finite-field PBEsol predicts that those unreacted O-H bonds that were held in place (2 per cell) around the step O-H* + Hf(OMe)4 → O-Hf(OMe)3* + MeOH on α-cristobalite SiO₂(101) surface with 4.9 single silanol groups per nm² (1.6 nm² supercell) (remark: not checked against measurements; the product may have lower forms; each bond is taken as a local mode) has a combined infrared band strength of their stretches following the step, for polarisation normal to the surface of 19 km/mol.
finite-field PBEsol predicts that those unreacted O-H bonds that were held in place (4 per cell) around the step O-H* + O-SiH3* → (O)2SiH2* + H2 (earlier: SiH3(NiPr2) binds at O-H and loses NiPr2 as HNiPr2) on a-InGaZnO₄ terminated by OH at an areal density of 6.9 nm⁻² (1.2 nm² supercell) (remark: not checked against measurements; one small patch, and a learned potential made the glass; the product may have lower forms; each bond is taken as a local mode) has a combined infrared band strength of their stretches following the step, for polarisation normal to the surface of 60 km/mol.
finite-field PBEsol gives those unreacted Si-H bonds that were held in place (2 per cell) around the step O-H* + O-MoO2Cl* → (O)2MoO2* + HCl (earlier: MoO2Cl2 binds at O-H and loses Cl as HCl) on (OH + H)/Si(100)-(2×1) with one pair on every dimer and all pairs oriented alike along the row (1.2 nm² supercell) (remark: not checked against measurements; another conformer than in r2SCAN+rVV10; each bond is taken as a local mode) a total IR int. of their str. modes (before step, out-of-plane E-field) of 15 km/mol.
finite-field PBEsol gives those unreacted O-H bonds that were held in place (2 per cell) around the step O-H* + TiCl4 → O-TiCl3* + HCl on hydroxylated monoclinic HfO₂(1̄11) with terminal and bridging OH densities of 2.3 and 2.3 nm⁻² respectively (1.3 nm² supercell) (remark: not checked against measurements; each bond is taken as a local mode) a total IR int. of their str. modes (before step, out-of-plane E-field) of 20 km/mol.